Calculations on the (010) surface of Mg2YAu (space group Cmcm) (15.2 Å film) with hybrid DFT (HSE06) yield a calculated band gap of 0.0 eV.
With DFT-PBEsol, we obtain for a two-dimensional crystal of HfCrS₂Te₂ (space group P2/m) (1L) a magnetic moment per atom of 0.4 μ_B/atom.
Calculations on indium at the iridium position (In_Ir) (site 3 of 3) in RuIr₃ (space group C2/m) (1 out of 24) with DFT-PBEsol yield a substitutional energy of 0.7 eV.
With r2SCAN+D3(BJ), we obtain for a neutral yttrium vacancy (V_Y) (8-fold site) in CaMg₅Y₄ (space group P4/mmm) (40 atoms per supercell, pure elements as reference) (remark: doubtful: it includes the strain energy of another functional's geometry) a formation energy E_f of 2.2 eV.
Calculations on a neutral silicon vacancy (V_Si) (site 4 of 8) in Si₄C₃Ge (space group Pm) (32 atoms per supercell, pure elements as reference) with DFT-PBEsol yield a formation energy E_f of 1.0 eV.
With HSEsol, we obtain for BeHg₄Te₅ (space group Cm) a calculated band gap of 0.4 eV.
With DFT (r2SCAN), we obtain for the (0 1 0) La₃Au₄Sn₂ surface (space group C2/m) (slab thickness = 9.4 Å) a mean nearest-neighbour distance of 2.870 Å, a slab thickness between the outermost nuclei of 7.722 Å and a separation of the closest pair of atoms of 2.764 Å.
With DFT (r2SCAN), we obtain for a neutral helium interstitial (Heᵢ) in Ag₉In₂Ga (space group P4/mmm) (24 atoms per supercell, pure elements as reference) a formation energy E_f of 2.8 eV.
With PET-OMat-S (machine-learned potential), we obtain for iodine at the selenium position (I_Se) (next to 3 Cu and 1 Hf) in Cu₂HfSe₂Te (space group P1̄) (1 out of 8) a substitutional energy of 0.8 eV.
Calculations on Pt₂AuCu (space group R3̄m) with DFT-PBEsol (remark: without LO-TO splitting) yield a top zone-centre optical mode of 247 1/cm.
With rev-vdW-DF2, we obtain for TiSn2S2TeSe3 (space group Cm) an atomic volume of 25 A^3/atom.
With hybrid DFT (HSE06), we obtain for a neutral calcium antisite on the lead site (Ca_Pb) in CaPtPb₂O₆ (space group Cmmm) (30-atom host supercell) a mean density of states in a window of roughly ±0.4 eV centred on EF of 0.331 states/eV per atom.
Calculations on Ca₂MnSbO₆ (space group C2/m) with TASK (remark: not the ground state) yield a largest local magnetic moment (spin contribution) of 3.843 Bohr magnetons.
Calculations on the (11-20) surface of RbGdO2 (space group R-3m) (5.3 Å film) with hybrid DFT (HSE06) yield an EA of 1.2 eV.
With DFT-PBEsol, we obtain for zinc at the gallium position (Zn_Ga) (site 2 of 3) in Mg₂CuGa₈ (space group Cmmm) (1 out of 24) a substitutional energy of 0.1 eV.
Calculations on a neutral P vacancy (site 1 of 2) in In2PSb (space group P-3m1) (36-atom cell) with DFT-PBEsol yield a mean density of states in a window of roughly ±0.4 eV centred on EF of 0.426 states/eV per atom.
Calculations on the (10-10) surface of Sc2AuAl3 (space group P63/mmc) (4.6 Å film) with DFT-PBEsol yield a work function φ of 3.7 eV.
With DFT (LDA), we obtain for the (1 0 0) Au₃Ag₂In₂ surface (space group C2/m) (slab thickness = 11.8 Å) a work function φ of 4.6 eV.
With DFT-PBEsol, we obtain for SrAu₄Sb (space group F4̄3m) a mean density of states in a window of roughly ±0.4 eV centred on EF of 0.338 states/eV per atom.
Calculations on barium at the cesium position (Ba_Cs) in Cs₂U₂O₇ (space group C2/m) (25% Ba-doped) with DFT-PBEsol yield a total magnetic moment per cell of 1 Bohr magnetons and a largest local magnetic moment (spin contribution) of 0.224 Bohr magnetons.
With r2SCAN+rVV10, we obtain for the (101̄1) ScCr₆Ge₆ surface (space group P6/mmm) (slab thickness = 3.8 Å) (remark: doubtful: the cells may be in different spin or electronic states, so their differences needn't come from the stated change) a mean density of states in a window of roughly ±0.2 eV centred on EF of 0.479 states/eV per atom.
Calculations on AgSbH₆ (space group Fm3̄m) with DFT (r2SCAN) yield a mean density of states in a window of roughly ±0.4 eV centred on EF of 0.127 states/eV per atom.
Calculations on TiFe4In (space group F-43m) with MGGAC (remark: doubtful) yield a mean density of states in a window of roughly ±0.4 eV centred on EF of 0.789 states/eV per atom, a spin polarization ratio near the Fermi energy of -37.83 % and a largest local magnetic moment (spin contribution) of 2.583 Bohr magnetons.
With hybrid DFT (HSE06), we obtain for BaZnO₂ (space group Pnma) a lattice parameter along the a axis of 6.061 Å, a lattice parameter b of 3.471 Å, a unit cell dimension c of 12.48 Å, a density ρ of 5.935 g/cm³, a mean nearest-neighbour distance of 2.108 Å and a separation of the closest pair of atoms of 1.883 Å.
With hybrid DFT (HSE06), we obtain for bismuth at the tantalum position (Bi_Ta) in TaVN (space group P3m1) (1 out of 9) a mean density of states in a window of roughly ±0.4 eV centred on EF of 0.427 states/eV per atom.
With DFT (r2SCAN), we obtain for tin at the lead position (Sn_Pb) in β-PbO₂ (space group P4₂/mnm) (1 out of 8) a lattice parameter along the a axis of 4.963 Å, a unit cell dimension c of 3.387 Å, an average bond length at the dopant site (6 nearest neighbors) of 2.088 Å and an atomic volume change ΔΩ/Ω0 of -1.960 %.
Calculations on Ca₂ZnCdAs₂ (space group P2/m) with hybrid DFT (HSE06) yield a formation enthalpy of -0.8 eV/atom.
Calculations on a neutral Ca vacancy in Ca2Pt6Si3 (space group P31m) (33-atom cell, from the pure elements) with DFT (r2SCAN) yield a formation energy E_f of 4.0 eV.
Calculations on the (0 1 0) MnOF₂ surface (space group P2₁/c) (slab thickness = 4.9 Å) with hybrid DFT (HSE06) yield a magnetic moment per atom of 1.0 μ_B/atom.
With hybrid DFT (HSE06), we obtain for Sn₃Si₃N₈ (space group Imm2) an atomic volume of 11 A^3/atom.
With hybrid DFT (HSE06), we obtain for the (1 0 0) BaSnNb₂O₈ surface (space group C2/m) (slab thickness = 9.0 Å) a calculated min. direct gap of 3.026 eV.
With WC, we obtain for palladium at the hafnium position (Pd_Hf) in Hf₂S (space group P6₃/mmc) (6.25% Pd-doped) a mean density of states in a window of roughly ±0.4 eV centred on EF of 0.498 states/eV per atom.